| Crystal | Space group | Functional | Result |
|---|---|---|---|
| calcium sodium phosphate | Cmcm | DFT (r2SCAN) | hole mass (along a) 2.7 m_e; hole mass (along c) 4.0 m_e; hole mass (along b) 49 m_e |
| P2 Sc3 Te1 | P6$_3$/mmc | DFT (r2SCAN) | mean Bader basin volume (Sc) 11.0 Å³; mean Bader basin volume (P) 28.1 Å³; mean Bader basin volume (Te) 35.2 Å³ |
| RbTlSb | C2/m | r2SCAN+rVV10 | absorption of a small sphere in water (400 to 700 nm) 11 μm²/μm³; absorption of a small sphere in water (700 to 1350 nm) 3.8 μm²/μm³ |
| Au6 Ge1 Mg1 | P4/mmm | DFT (r2SCAN) | nearest neighbours (Au–Au) 2.89 Å; nearest neighbours (Mg–Au) 2.89 Å; nearest neighbours (Au–Ge) 2.91 Å |